monoclinic GaCuSeS (Cc, No. 9) by HSE06 => computed band gap 1.74 eV; vs observed: GaCuSeS (I-42d): optical gap 1.92 eV (absorption)
triclinic Sc6La17SrO36 (P1, No. 1) by HSE06 => computed band gap 1.30 eV
orthorhombic Ac2S3 (Pnma, No. 62) by HSE06 => computed band gap 2.14 eV
ZnBeO2 (I-42d) by an optimally tuned hybrid with spin-orbit coupling => computed band gap 5.80 eV